Calculated properties

## rock-salt TiN, substitutional Sc impurity at the Ti site, dopant: Sc, 12.5%
HSEsol results
DOS within ~0.4 eV of E_F: 0.325 states/eV per atom

## Cs2VCl4Br2 (I4/mmm), substitutional Sr impurity at the Cs site, sublattice concentration 1/8
vdW-DF results
DOS within ~0.4 eV of E_F: 0.387 states/eV per atom
spin polarisation of the electronic states near the Fermi level: 99.50 %
net spin magnetization integrated over the cell: 5 Bohr magnetons
maximum local spin moment: 1.496 Bohr magnetons

## Nb4AlC2 (Cmcm)
OFR2 results
DOS within ~0.4 eV of E_F: 0.430 states/eV per atom

## TiPt8 (I4/mmm), substitutional Au impurity at the Ti site, dopant: Au, 20%
TM results
DOS within ~0.4 eV of E_F: 0.956 states/eV per atom